DFT results

- wurtzite GaN (P63mc), F on N's site next to Fe on Ga's site, charge +2, spin 5/2, about Cs symmetry, nucleus: Ga with 4 N at 1.93 to 1.97 Å, 3.1 Å from the atom with the most spin, mean of 2 alike: HSE06 hybrid DFT (remark: the isotropic part lacks core polarization) ⁶⁹Ga A-tensor eigenvalue of least magnitude 3.11 MHz, middle principal value of A(⁶⁹Ga) by magnitude 3.81 MHz, gallium-69 hyperfine parameter along the principal axis of strongest coupling 6.85 MHz